## an N vacancy near the interface of Al2O3 on GaN(0001), 1.5 Å into the GaN from interface 1, the Ga face, (0001), of GaN against Al2O3, total charge +2, reaction: H in the N vacancy → the vacancy + H on a nearby anion
r²SCAN + harmonic transition-state theory results
remark: one path at one site in one model; only H's modes are counted; no tunnelling; not checked against measurements
forward H/D kinetic isotope effect at 125 °C: 1.5
forward H/D kinetic isotope effect at 400 °C: 1.4
hydrogen/deuterium rate ratio of the back reaction at 125 °C: 5.3
hydrogen/deuterium rate ratio of the back reaction at 400 °C: 2.8

## a regular O atom near the interface of amorphous Al2O3 on β-Ga2O3(-201), 1.0 Å into the amorphous Al2O3 from interface 2, total charge +1, reaction: O-H → H on another O, sought towards the channel's middle
r²SCAN + harmonic transition-state theory results
remark: one path at one site in one model; only H's modes are counted; no tunnelling; not checked against measurements
forward H/D kinetic isotope effect at 125 °C: 3.9
forward H/D kinetic isotope effect at 400 °C: 2.4
hydrogen/deuterium rate ratio of the back reaction at 125 °C: 3.6
hydrogen/deuterium rate ratio of the back reaction at 400 °C: 2.4

## host-network oxygen near the interface of a-InGaZnO4 covered by a-SiO2, 5.6 Å into the amorphous SiO2 from interface 2, total charge +1, reaction: among the atoms of O-H, a step that breaks O-H and forms O-H
r²SCAN + harmonic transition-state theory results
remark: one path at one site in one model; a more direct path may be much lower; only H's modes are counted, with one too many at the saddle; no tunnelling; not checked against measurements
forward H/D kinetic isotope effect at 125 °C: 2.0
forward H/D kinetic isotope effect at 400 °C: 1.4

## host-network oxygen near the interface of a-InGaZn4O7 covered by a-HfO2, 0.1 Å into the amorphous InGaZn4O7 from interface 2, total charge +1, reaction: O-H → H on another O, sought towards the channel's middle
r²SCAN + harmonic transition-state theory results
remark: one path at one site in one model; only H's modes are counted, with one too many at the saddle; no tunnelling; not checked against measurements
forward H/D kinetic isotope effect at 125 °C: 1.9
forward H/D kinetic isotope effect at 400 °C: 1.4
hydrogen/deuterium rate ratio of the back reaction at 125 °C: 2.5
hydrogen/deuterium rate ratio of the back reaction at 400 °C: 1.7

## O-vacancy defect near the interface of an amorphous Al2O3 film on amorphous InGa3Zn2O8, 0.7 Å into the amorphous Al2O3 from interface 1, total charge +2, reaction: H in the O vacancy + H on a nearby anion → the vacancy + H2
r²SCAN + harmonic transition-state theory results
remark: one path at one site in one model; only H's modes are counted; no tunnelling; not checked against measurements
forward H/D kinetic isotope effect at 125 °C: 4.1
forward H/D kinetic isotope effect at 400 °C: 2.4
hydrogen/deuterium rate ratio of the back reaction at 125 °C: 2.6
hydrogen/deuterium rate ratio of the back reaction at 400 °C: 2.1

## a Si dangling bond (backed by three C) near the interface of SiO2 on the polar faces of 4H-SiC, 0.8 Å into the 4H-SiC from interface 1, the Si face, (0001), of 4H-SiC against SiO2, total charge 0, reaction: Si-H → H in one of that atom's back bonds
r²SCAN + harmonic transition-state theory results
remark: one path at one site in one model; only H's modes are counted; no tunnelling; the same calculation in HSE06 missed its lab check
forward H/D kinetic isotope effect at 125 °C: 2.0
forward H/D kinetic isotope effect at 400 °C: 1.6
hydrogen/deuterium rate ratio of the back reaction at 125 °C: 2.2
hydrogen/deuterium rate ratio of the back reaction at 400 °C: 1.7

## near-interface Ge dangling bond (back bonds: 2 Ge, 1 O) in Al2O3 on Ge(001), 0.3 Å into the Ge from interface 2, the lower (001) face of Ge against Al2O3, total charge 0, reaction: Ge• + H2 → Ge-H + H
r²SCAN + harmonic transition-state theory results
remark: one path at one site in one model; the released atom ends up bonded, not free; an end point may not be fully relaxed; more than one step, with one saddle converged; the path dips below its start; only H's modes are counted, with one too many at the saddle; no tunnelling; not checked against measurements
forward H/D kinetic isotope effect at 125 °C: 2.1
forward H/D kinetic isotope effect at 400 °C: 1.6

## near-interface Ge dangling bond with three Ge–Si back bonds in the SiO2/unstrained Si0.75Ge0.25(001) system, 0.5 Å into the Si0.75Ge0.25 from interface 2, total charge +1, reaction: Ge-H + H in a bond of the channel → bare Ge + H2
r²SCAN + harmonic transition-state theory results
remark: one path at one site in one model; the reactants have a lower arrangement; only H's modes are counted; no tunnelling; the same calculation in HSE06 missed its lab check
forward H/D kinetic isotope effect at 125 °C: 2.0
forward H/D kinetic isotope effect at 400 °C: 1.7

## silicon dangling bond back-bonded to one oxygen and two germanium atoms near the interface of HfO2/SiO2 on Si0.75Ge0.25(001) biaxially strained to match silicon, 0.4 Å into the Si0.75Ge0.25 from interface 4, the lower (001) face of Si0.75Ge0.25 against SiO2, total charge 0, reaction: among the atoms of Si-H + HCl, a step that breaks Si-H, O-H and Hf-Cl and forms Si-Cl and H-H
r²SCAN + harmonic transition-state theory results
remark: one path at one site in one model; a more direct path may be much lower; only H's modes are counted, with one too many at the saddle; no tunnelling; not checked against measurements
forward H/D kinetic isotope effect at 125 °C: 2.1
forward H/D kinetic isotope effect at 400 °C: 1.3

## N dangling bond (backed by two Si) near the interface of Si3N4 on Si(001), 0.1 Å into the Si from interface 2, total charge 0, reaction: N• + H2 → N-H + H
r²SCAN + harmonic transition-state theory results
remark: one path at one site in one model; the released atom ends up bonded, not free; only H's modes are counted, with one too many at the saddle; no tunnelling; not checked against measurements
forward H/D kinetic isotope effect at 125 °C: 1.2
forward H/D kinetic isotope effect at 400 °C: 1.2

## O-vacancy defect near the interface of an amorphous HfO2 film on amorphous InGa3Zn2O8, 5.8 Å into the amorphous HfO2 from interface 1, total charge +1, reaction: H in the O vacancy → the vacancy + H on a nearby anion
r²SCAN + harmonic transition-state theory results
remark: one path at one site in one model; may include a change elsewhere in the stack; a lower spin state wasn't relaxed; only H's modes are counted; no tunnelling; not checked against measurements
forward H/D kinetic isotope effect at 125 °C: 1.9
forward H/D kinetic isotope effect at 400 °C: 1.6

## O-vacancy defect near the interface of an amorphous HfO2 film on amorphous In3GaZn2O8, 0.0 Å into the amorphous HfO2 from interface 2, total charge +1, reaction: H in the O vacancy → the vacancy + H on a nearby anion
r²SCAN + harmonic transition-state theory results
remark: one path at one site in one model; the reactants have a lower arrangement; only H's modes are counted; no tunnelling; not checked against measurements
forward H/D kinetic isotope effect at 125 °C: 1.8
forward H/D kinetic isotope effect at 400 °C: 1.6

## Si3≡Si• dangling bond near the HfO2/Si(001) interface, 0.6 Å into the Si from interface 1, the upper (001) face of Si against HfO2, total charge 0, reaction: Si• + H2 → Si-H + H
r²SCAN + harmonic transition-state theory results
remark: one path at one site in one model; the released atom ends up bonded, not free; only H's modes are counted; no tunnelling; the same calculation in HSE06 missed its lab check
forward H/D kinetic isotope effect at 125 °C: 4.7
forward H/D kinetic isotope effect at 400 °C: 2.8
hydrogen/deuterium rate ratio of the back reaction at 125 °C: 2.7
hydrogen/deuterium rate ratio of the back reaction at 400 °C: 1.9

## an O vacancy near the interface of amorphous La2O3 on amorphous SiO2, 0.5 Å into the amorphous La2O3 from interface 1, total charge 0, reaction: the O vacancy + H2 → 2 H on its cations
r²SCAN + harmonic transition-state theory results
remark: one path at one site in one model; only H's modes are counted; no tunnelling; not checked against measurements
forward H/D kinetic isotope effect at 125 °C: 3.0
forward H/D kinetic isotope effect at 400 °C: 2.3
hydrogen/deuterium rate ratio of the back reaction at 125 °C: 1.8
hydrogen/deuterium rate ratio of the back reaction at 400 °C: 1.6

## O-vacancy defect near the interface of an amorphous HfO2 film on amorphous InGaZnO4, 6.7 Å into the amorphous InGaZnO4 from interface 2, total charge +1, reaction: H in the O vacancy → the vacancy + H on a nearby anion
r²SCAN + harmonic transition-state theory results
remark: one path at one site in one model; only H's modes are counted; no tunnelling; not checked against measurements
forward H/D kinetic isotope effect at 125 °C: 2.0
forward H/D kinetic isotope effect at 400 °C: 1.6
hydrogen/deuterium rate ratio of the back reaction at 125 °C: 5.2
hydrogen/deuterium rate ratio of the back reaction at 400 °C: 2.7

## missing oxygen atom near the interface of o-Hf0.5Zr0.5O2(100) on a-SiO2, 1.8 Å into the orthorhombic Hf0.5Zr0.5O2 from interface 1, total charge +1, reaction: H in the O vacancy → the vacancy + H on a nearby anion
r²SCAN + harmonic transition-state theory results
remark: one path at one site in one model; only H's modes are counted; no tunnelling; not checked against measurements
forward H/D kinetic isotope effect at 125 °C: 1.2
forward H/D kinetic isotope effect at 400 °C: 1.3
hydrogen/deuterium rate ratio of the back reaction at 125 °C: 3.6
hydrogen/deuterium rate ratio of the back reaction at 400 °C: 2.4

## S vacancy near the interface of amorphous HfO2 on monolayer MoS2, 1.5 Å into the monolayer MoS2 from interface 1, total charge 0, reaction: the S vacancy + H2 → 2 H on its cations
r²SCAN+rVV10 + harmonic transition-state theory results
remark: one path at one site in one model; a lower spin state wasn't relaxed; only H's modes are counted; no tunnelling; not checked against measurements
forward H/D kinetic isotope effect at 125 °C: 1.5
forward H/D kinetic isotope effect at 400 °C: 1.6
hydrogen/deuterium rate ratio of the back reaction at 125 °C: 1.0
hydrogen/deuterium rate ratio of the back reaction at 400 °C: 1.1

## a regular Si-Si bond near the interface of SiO2 on Si(001), 0.2 Å into the amorphous SiO2 from interface 2, total charge +1, reaction: Si-H-Si → Si-Si + H on a nearby anion
r²SCAN + harmonic transition-state theory results
remark: one path at one site in one model; only H's modes are counted; no tunnelling; not checked against measurements
forward H/D kinetic isotope effect at 125 °C: 2.5
forward H/D kinetic isotope effect at 400 °C: 1.9

## O-vacancy defect near the interface of an amorphous Al2O3 film on amorphous InGaZnO4, 0.6 Å into the amorphous Al2O3 from interface 1, total charge +1, reaction: H in the O vacancy → the vacancy + H on a nearby anion
r²SCAN + harmonic transition-state theory results
remark: one path at one site in one model; may include a change elsewhere in the stack; only H's modes are counted; no tunnelling; not checked against measurements
forward H/D kinetic isotope effect at 125 °C: 2.0
forward H/D kinetic isotope effect at 400 °C: 1.6

## O-vacancy defect near the interface of an amorphous Al2O3 film on amorphous In3GaZn2O8, 1.3 Å into the amorphous Al2O3 from interface 1, total charge +1, reaction: H in the O vacancy → the vacancy + H on a nearby anion
r²SCAN + harmonic transition-state theory results
remark: one path at one site in one model; an end point may not be fully relaxed; the reactants have a lower arrangement; only H's modes are counted; no tunnelling; not checked against measurements
forward H/D kinetic isotope effect at 125 °C: 1.8
forward H/D kinetic isotope effect at 400 °C: 1.6

## Si4O5N2 on Si(001), Si dangling bond (backed by three Si, a centre of the Pb family) near the interface, 0.9 Å into the Si from interface 1, total charge 0, reaction: Si-H → bare Si + H in a nearby bond
r²SCAN + harmonic transition-state theory results
remark: one path at one site in one model; only H's modes are counted; no tunnelling; the same calculation in HSE06 missed its lab check
forward H/D kinetic isotope effect at 125 °C: 2.0
forward H/D kinetic isotope effect at 400 °C: 1.7
hydrogen/deuterium rate ratio of the back reaction at 125 °C: 1.7
hydrogen/deuterium rate ratio of the back reaction at 400 °C: 1.5

## S vacancy near the interface of amorphous HfO2 on monolayer WS2, 1.5 Å into the monolayer WS2 from interface 1, total charge +1, reaction: H in the S vacancy → the vacancy + H on a nearby anion
r²SCAN+rVV10 + harmonic transition-state theory results
remark: one path at one site in one model; only H's modes are counted; no tunnelling; not checked against measurements
forward H/D kinetic isotope effect at 125 °C: 1.1
forward H/D kinetic isotope effect at 400 °C: 1.2
hydrogen/deuterium rate ratio of the back reaction at 125 °C: 3.3
hydrogen/deuterium rate ratio of the back reaction at 400 °C: 2.2

## an O vacancy near the interface of amorphous HfO2 on amorphous Al2O3, 0.9 Å into the amorphous HfO2 from interface 1, total charge 0, reaction: among the atoms of the O vacancy + H2, a step that breaks Hf-H, Hf-H and Al-H and forms Hf-H, Hf-H and Al-H
r²SCAN + harmonic transition-state theory results
remark: one path at one site in one model; a more direct path may be much lower; only H's modes are counted; no tunnelling; not checked against measurements
forward H/D kinetic isotope effect at 125 °C: 0.7
forward H/D kinetic isotope effect at 400 °C: 0.9
hydrogen/deuterium rate ratio of the back reaction at 125 °C: 0.7
hydrogen/deuterium rate ratio of the back reaction at 400 °C: 0.9

## O vacancy near the interface of monoclinic HfO2 with its (001) face on amorphous SiO2, 0.7 Å into the monoclinic HfO2 from interface 1, total charge +2, reaction: H in the O vacancy + H on a nearby anion → the vacancy + H2
r²SCAN + harmonic transition-state theory results
remark: one path at one site in one model; only H's modes are counted; no tunnelling; not checked against measurements
forward H/D kinetic isotope effect at 125 °C: 2.9
forward H/D kinetic isotope effect at 400 °C: 2.1
hydrogen/deuterium rate ratio of the back reaction at 125 °C: 2.3
hydrogen/deuterium rate ratio of the back reaction at 400 °C: 2.0